K4NiSb2S8 (space group P-1, triclinic) by LDA -> E_f -0.8 eV atom⁻¹
AlNbO4 (space group P2/c, monoclinic) by BLYP -> E_f -3.1 eV atom⁻¹
Cu2IrGa (space group P4/mmm, tetragonal) by PET-OMAD-S (machine-learned potential) -> E_f -0.2 eV atom⁻¹
SrInAs (space group P3m1) by WC -> E_f -0.8 eV atom⁻¹
ordered Sc0.25Ga0.5Al0.25N (space group R-3m, rhombohedral) by r2SCAN -> E_f -1.0 eV atom⁻¹
BaLaNi2As2 (space group P-3m1) by LDA -> E_f -0.9 eV atom⁻¹
La2Y3Ta2O12 (space group C2/m, monoclinic) by WC (remark: doubtful: it includes the strain energy of another functional's geometry) -> E_f -3.4 eV atom⁻¹
MgLa2N2 (space group I4/mmm, tetragonal) by SOGGA -> E_f -1.1 eV atom⁻¹
Mo2CrS2Se4 (space group P3m1) by r2SCAN+rVV10 (remark: not the ground state; doubtful) -> E_f -0.7 eV atom⁻¹
ZrNb2C (space group Cmmm, orthorhombic) by SG4 -> E_f -0.4 eV atom⁻¹
MgMo4AlC2 (space group P-6m2) by SOGGA -> E_f -0.1 eV atom⁻¹
Bi3O4Br (space group P4/mmm, tetragonal) by PBEsol -> E_f -1.3 eV atom⁻¹
CrIn4 (space group Im-3m) by GAM -> E_f 0.4 eV atom⁻¹
MoPt4 (space group I4/m, tetragonal) by r2SCAN -> E_f -0.3 eV atom⁻¹
MoSn2S6 (space group R-3) by rVV10 -> E_f -0.5 eV atom⁻¹
ZnTi5 (space group P-6m2, hexagonal) by r2SCAN+SOC -> E_f 0.0 eV atom⁻¹
La2ZnO2 (space group I4/mmm, tetragonal) by LDA -> E_f -2.5 eV atom⁻¹
Sc4PtIr3 (space group I4/mmm, tetragonal) by PBEsol -> E_f -1.0 eV atom⁻¹
Ga6AlAs7 (space group I-4m2, tetragonal) by LDA (remark: doubtful: it includes the strain energy of another functional's geometry) -> E_f -0.3 eV atom⁻¹
ordered Sn0.125Ge0.75Si0.125 (space group P3m1, trigonal) by PBEsol -> E_f 0.1 eV atom⁻¹
CdRhF6 (space group R-3, rhombohedral) by SCAN+rVV10 (remark: doubtful: it includes the strain energy of another functional's geometry) -> E_f -2.0 eV atom⁻¹
CaCdF4 (space group P4/mmm, tetragonal), 1 + 1 superlattice by PET-MAD-S 1.6 (machine-learned potential) -> E_f -3.4 eV atom⁻¹
CdAl2S4 (space group I4/m, tetragonal) by PBEsol -> E_f -0.9 eV atom⁻¹
YBiO2Se (space group Cmcm, orthorhombic) by r2SCAN -> E_f -2.2 eV atom⁻¹